{"compound": "CaSn", "space_group": "#63", "method": "revPBE+D3(BJ)", "DOS near EF (about ±0.2 eV) [states/eV per atom]": 0.495}
{"compound": "AlS", "space_group": "I4/mcm", "system": "at 2 GPa", "method": "DFT (PBE)", "remark": "doubtful", "DOS near EF (about ±0.2 eV) [states/eV per atom]": 0.060}
{"compound": "NiFe", "space_group": "#187", "method": "DFT (PBE)", "DOS near EF (about ±0.2 eV) [states/eV per atom]": 0.912, "⟨vF⟩ [10⁵ m/s]": 3.331, "spin polarization near EF [%]": -40.78, "largest local magnetic moment (spin contribution) [μ_B]": 2.361, "measured": "Fe0.5Ni0.5 (alloy, Fm-3m): ordered moment = 2.6 μB (for Fe, neutron diffraction and magnetometry)"}
{"compound": "delta-AuSn", "system": "+2% uniaxial strain along [11-20]", "method": "LAK", "DOS near EF (about ±0.2 eV) [states/eV per atom]": 0.337, "⟨vF⟩ [10⁵ m/s]": 11.44, "uniaxial stress σ (positive in tension) [GPa]": 0.582}
{"compound": "Si", "space_group": "Pm-3m", "system": "at 10 GPa", "method": "GFN1-xTB (tight binding)", "DOS near EF (about ±0.2 eV) [states/eV per atom]": 0.585, "⟨vF⟩ [10⁵ m/s]": 8.379}
{"compound": "PdIrGe", "space_group": "#129", "method": "DFT (PBEsol)", "DOS near EF (about ±0.2 eV) [states/eV per atom]": 0.694}
{"compound": "AuCuSn8", "space_group": "#21", "system": "-1% biaxial strain in the (001) plane", "method": "optB88-vdW", "DOS near EF (about ±0.2 eV) [states/eV per atom]": 0.452, "elastic strain energy [meV atom⁻¹]": 1.611, "avg. in-plane stress (+ = tension) [GPa]": -0.969}
{"compound": "TiSnTe4", "space_group": "P2/m", "system": "on the lattice of TiPtTe4", "method": "SCAN", "DOS near EF (about ±0.2 eV) [states/eV per atom]": 0.496}